Calculated properties

Formula & Space group & Case & Functional & Remark & Result \\
\hline
reaction Mo((CH3)3CNH)((CH3)3CN)(NH2)* → Mo((CH3)3CN)(NH2)* + (CH3)3CNH* on Mo/N-terminated β-Mo2N(001) & - & - & harmonic transition-state theory on rev-vdW-DF2 & this method missed its lab check on barriers; the program warned about an electronic state & 200 °C forward rate constant, log10(k/s⁻¹) 7.1; 300 °C forward rate constant, log10(k/s⁻¹) 8.2; 400 °C forward rate constant, log10(k/s⁻¹) 9.0; log10 of the reverse rate constant in s⁻¹ at 300 °C, per site at unit coverages 6.6 \\
layer of I adatoms on the Si-terminated TiSi(210) surface (b < c < a setting) & - & 0.97 nm² cell & r2SCAN+rVV10//rev-vdW-DF2 & not checked against measurements; lies above a mixture of thinner and denser layers in rev-vdW-DF2 & mean reaction energy per adsorbate for forming the adlayer from I2(g), at 2.1 nm⁻² -1.66 eV \\
Si & Fd3̄m, no. 227 & knocked-on silicon atom, bonded to 4 Si, 144-atom cell at 0 K, kicked along [1 0.31 -0.38], 56° from pointing at a bonded neighbour, on a line that passes 0.2 Å from the Si atom 4.5 Å ahead, one trajectory after a recoil of 17.2 eV & r2SCAN molecular dynamics & - & t(E_pot,max) 102.8 fs; distance between the recoiling atom and its original site at the time of maximum PE 3.32 Å; closest approach between any two silicon atoms in the cell 1.80 Å \\
CoSi₂(111) (bare, Si-Co-Si termination) & - & surface Co atom (bonded to 7 Si, and to Mo of the adsorbate; 0.6 Å below the adsorbate-free surface's top heavy atom) beside reacted Mo(CO)6 (split into C5MoO5 (on Co and Si) and CO (on Co)), coverage 0.91 per nm² & r2SCAN ΔSCF on r2SCAN+rVV10 geometries & its lab check passed, but had no case like this; its calibration, in a metal, may not carry over; other products may be lower & binding energy of the Co 2p3/2 photoemission line (zero at the Fermi level, calibrated using one measured line) 778.36 eV \\
anatase TiO2 with 1 Ga for Ti and 1 V for Ti in 8 formula units & - & lowest arrangement found, stress-free, space group P-42m, the ideal anatase cell's axes a ≤ b & PBEsol & the same calculation in PBEsol on the r2SCAN+rVV10 structure missed its lab check & a-axis high-frequency permittivity ε_∞ 6.85; high-frequency dielectric constant along b 6.85; optical dielectric constant along the c axis 6.49 \\
zinc-blende SiC & - & Mg-for-Si substitution & HSE06 & - & most positive thermodynamically stable charge state 1 e; minimum stable charge state -2 e \\
fluorine-terminated (0001) surface of α-quartz SiO₂ (9.7 F atoms per nm²) & - & etch step (*O)2SiF2 + COF2(g) → (*O)SiF3 + *OCOF (COF2 breaking the Si-O back bond), 1.44 nm² cell & HSE06-D3(BJ)//r2SCAN+rVV10 & not checked against measurements & reactant adsorption energy (negative if bound) -0.21 eV; ΔE_rxn from isolated reactants to product 0.73 eV; reaction energy from separated reactants to product at the most favorable site found 0.61 eV \\
Ta(NH₂)F₂* dissociation to Ta(NH)F₂* + H* over ε-TaN(101̄1) with N termination & - & - & optB88-vdW//rev-vdW-DF2 & the same calculation in rev-vdW-DF2 missed its lab check & energy barrier for the surface reaction from the adsorbed initial state 1.14 eV \\
InGaZnO4 & P2/m & vacancy of Ga, with its cations ordered, net spin 1 μB at charge 0 and 0 μB at charge -1 & r2SCAN & one charge is never the lowest (negative U); the same atoms are lower as another defect; the spin is unsure; such energies were too low in their lab check & vertical photoionisation energy for electron release from charge state -1 1.67 eV; vertical transition energy for radiative hole capture, initial charge state -1 0.13 eV \\
gaseous HfMeF3 & - & name: trifluoro(methyl)hafnium & CCSD(T)//ωB97X-D3(BJ) & not checked against measurements & IP_vert 10.96 eV; adiabatic ionization energy 10.00 eV; EA_ad 0.14 eV; anion vertical detachment energy 1.50 eV \\
rearranged bare monoclinic HfO₂(001) after adsorption of 5.7 HCl/nm² & - & 1.05 nm² cell & r2SCAN+rVV10 & a rebuilt layer, which a real surface needn't reach & Q_Bader (mean, before modification) of surface O that ends up bonded to 1 added H -1.27 e; avg. Bader partial charge, surface O carrying 1 added H, after modification -1.30 e; average backbond length to Hf before the modification for surface O bound to 1 of the added H (intact backbonds only) 1.955 Å; mean O–Hf back-bond length after modification, intact back bonds of surface O bonded to 1 added H 2.097 Å \\
YCu4In & F-43m & r2SCAN structure & LAK & its Fermi surface is small, so slight doping could change this greatly & areal ballistic conductance for transport normal to the (001) plane 0.0200 ×10¹⁵ S/m²; areal ballistic conductance for transport normal to the (110) plane 0.0209 ×10¹⁵ S/m²; areal ballistic conductance for transport normal to the (111) plane 0.0210 ×10¹⁵ S/m² \\
non-plasma ALD of ruthenium on (0001)-oriented ruthenium with N₂H₄ dosed after each Ru(C₆H₆)(tmm) pulse & - & doses: 10 Pa for 2 s then 100 Pa for 10 s, with 5 s purges, tmm: trimethylenemethane & a mean-field microkinetic model on RPBE//rev-vdW-DF2 (worse than guessing on published processes) & this model missed its lab check; the model has no sink for the precursor's carbon, so any that stays limits growth; no growth of Ru; that may be false, as this functional puts deposition too far uphill & net areal density of Ru atoms added per cycle at 100 °C 0.00 atoms/nm²; net areal density of Ru atoms added per cycle at 200 °C 0.00 atoms/nm²; net areal density of Ru atoms added per cycle at 300 °C 0.00 atoms/nm²; net areal density of Ru atoms added per cycle at 400 °C 0.00 atoms/nm² \\
tetragonal ZrO₂ (P42/nmc) with cation sites 12.5% occupied by Mo and 6.25% vacant as charge compensation & - & stress-free, one quasi-random Zr26Mo4O64 cell & PBEsol & not checked against measurements; the tetragonal cell is distorted, and is tetragonal only on average & orientationally averaged ε_∞ 5.69 \\
reaction Cu(P(CH3)3)(acac)* → Cu(P(CH3)3)* + acac* on Al-terminated θ-CuAl2(001) & - & acac: acetylacetonate & rev-vdW-DF2 & the barrier may be too low, as DFT didn't follow the whole path & transition-state Cu–O bond length for the bond being broken 2.78 Å; transition-state imaginary-mode wavenumber with immobile slab atoms, sign dropped 64 cm^-1; net Bader charge of the adsorbate at the transition state -2.82 e; ZPE difference between transition state and initial state -0.01 eV \\
W (110), bare & - & reaction [C4H7O]* + HfI4 → I* + [C4H7O]HfI3* at a full inhibitor layer of butanal (bound by butanal → C4H7O* + ½ H2; 4.0 per nm²), 1.48 nm² cell & optB88-vdW//r2SCAN+rVV10 & not checked against measurements; the top may be a constrained point on the way into the layer & transition-state energy relative to the separated reactants -0.25 eV \\
gas-phase dissociation As(NMe2) → As + NMe2 & - & - & B2GP-PLYP-D3(BJ)//ωB97X-D3(BJ) & not checked against measurements; a ground state's spin is unsure & dissociation energy at 0 K 2.22 eV \\
(0001) surface of β-Si₃N₄ with NH₂ and NH coverages of 6.0 and 6.0 nm⁻² & - & surface N atom (bonded to 2 H and Si, and to W of the adsorbate; donating 2 H bonds to N; 0.1 Å below the adsorbate-free surface's top heavy atom) beside intact adsorbed WF6, coverage 0.67 per nm² & HSE06 ΔSCF on r2SCAN+rVV10 geometries & its lab check passed, but had no case like this & N 1s XPS binding energy referred to the vacuum level of the surface before adsorption and calibrated to a single measured peak 402.96 eV; N 1s BE shift from the substrate signal 2.52 eV \\
a-SiN:H with 20 at.% H (Si₄₄N₆₂H₂₆ model) & - & reaction Si-H + H2 → Si-H + H2 of one molecule with one Si-H bond, mean over 3 typical bonds & r2SCAN+rVV10 & this method missed its lab check on reaction energies; the glass is a bond-switching model; an exchange, so it measures only a rearrangement of the glass & reaction energy ΔE (from the isolated molecule and bare glass, byproduct released as gas, negative if favorable) 0.00 eV \\
isolated neutral B–Se diatomic system & - & lowest electronic state found & scalar-relativistic r2SCAN & - & HOMO level at 0.35 Å separation -2.42 eV; HOMO level at 0.4 Å separation -2.24 eV; HOMO level at 0.45 Å separation -2.25 eV; HOMO level at 0.5 Å separation -2.23 eV; HOMO level at 0.6 Å separation -2.18 eV; HOMO level at 0.7 Å separation -2.28 eV \\
fcc Cu Σ9 (114)[11̄0] symmetrical tilt grain boundary containing S & - & substituting for Cu, 0.92 solute atoms per nm² & r2SCAN + Landauer transport & this method missed its lab check on pure metals' clean boundaries; a lower structure may exist; may not be converged & additional specific resistance due to the solute 0.115 fΩ m²; area-specific resistance 0.232 fΩ m²; ⟨R⟩, average electron reflection probability 20.8 %; areal Landauer conductance 0.8962 ×10¹⁵ S/m² \\
wurtzite CdSe & - & Si interstitial & DD-RSH-CAM & a lower state may be missing; the guest may have taken a host atom's site; a further charge may be stable; this method missed its lab check & most positive thermodynamically stable charge state 4 e \\
bare W(110) versus amorphous Si3N4 with 4.3 NH2 and 4.3 NH per nm² & - & initial uptake of tetrakis(dimethylamido)hafnium after the inhibitor trichloro(propyl)silane (100 Pa; a full layer wherever it stays), precursor at 10 Pa & transition-state theory on optB88-vdW//r2SCAN+rVV10 (no better than guessing on published processes) & r2SCAN+rVV10 missed its lab check on sticking probabilities; first steps on ideal surfaces, not a film's selectivity; one patch of a glass that a learned potential made; the slab has a lower form; this approach missed its lab check on selectivity; uptake on Si3N4 is rough; uptake on W(110) is rough & log10 of the uptake selectivity for W(110) over Si₃N₄ (ratio of rates) at 150 °C 28.6 \\
HCHO on p(2×2)-O/Ir(111), 0.25 ML O in fcc hollows & - & coverage 0.98 per nm², intact & r2SCAN+rVV10 & not checked against measurements; at best metastable, as a reacted form is lower in r2SCAN+rVV10 & E_ads (negative for stable adsorption) -1.07 eV \\
interstitially incorporated Ge in amorphous Al₂O₃ & - & charge +2, Fermi level at mid-gap, mean over cells' lowest sites & r2SCAN & not checked against measurements; a learned potential made the glass & formation energy with μ_Ge = E(bulk Ge) 1.55 eV; solution energy referenced to the isolated Ge atom -2.33 eV \\
(001)-oriented rock-salt SrO/BaO superlattice & - & 3 and 1 cation planes in turn, stress-free, space group P4/mmm, pseudocubic axes a ≤ b & PBEsol on r2SCAN+rVV10 geometries & not checked against measurements & average Born effective charge of O along the a axis -2.54 e; site-averaged b-axis Born effective charge of oxygen -2.54 e; Born effective charge along c averaged over all O ions -2.51 e \\
hydrogen-terminated Si(110) surface & - & neutral In atom on Si's site, 1.25 nm² cell & r2SCAN+rVV10 & its k-points omit Γ, so the gap may be too wide & highest occupied level of the slab (with In in the top atomic layer, relative to vacuum) -5.25 eV; lowest unoccupied level of the slab (with In in the top atomic layer, relative to vacuum) -5.12 eV; highest occupied level of the slab (with In in the second atomic layer, relative to vacuum) -5.04 eV; lowest unoccupied level of the slab (with In in the second atomic layer, relative to vacuum) -4.92 eV \\
SrCo₂Al₉ & P6/mmm, no. 191 & r2SCAN structure & LAK & - & v_F (Fermi-surface average) 7.56 ×10⁵ m/s \\
single P dopant replacing a host atom 4.4 Å under the Mo(110) surface & - & - & BEEF-vdW on rescaled rev-vdW-DF2 geometries & the same calculation in rev-vdW-DF2 missed its lab check on pure metals & substitution energy of P for Mo (P referenced to gas-phase PH₃ minus 3/2 H₂, Mo to solid Mo) -0.05 eV \\
the aqueous oxidation of the Si-Si bond of SiH2(OH)-SiH2CH3 (a cluster model of carbon-doped silicon) by H2O2 & - & 3 further explicit waters, etchant at 1 mol/L, an alternative to the lowest path found, one-step oxidation & ωB97M-V/C-PCM//B3LYP-D4 & this method missed its lab check & Gibbs energy of activation at 25 °C taken as the largest increase from the reactants or any preceding minimum 124.1 kJ mol⁻¹ \\
cubic Y₂O₃ & - & Y vacancy, charge +2, spin 3/2, on the Y site with 6 O at a mean 2.28 Å, about C2 symmetry, nucleus: O with 1 O at 1.32 Å and 2 Y at 2.57 to 2.62 Å, 3.67 Å from the atom with the most spin, mean of 2 alike & r2SCAN on HSE06 geometries & the state is in doubt; the ground state is unsure & net spin within the atom's Voronoi cell 0.468 electrons \\
fluorinated In₂O₃(111) surface of the bixbyite phase at a F coverage of 3.4 nm⁻² & - & reaction In* + 3 F* + 2 C2H6(g) → In vacancy + InF(C2H5)2(g) + 2 HF(g) at a top In atom (originally bonded to 3 O and 3 F), 1.78 nm² cell & r2SCAN+rVV10 & this method missed its lab check on which materials etch & overall ΔE per removed atom 8.09 eV \\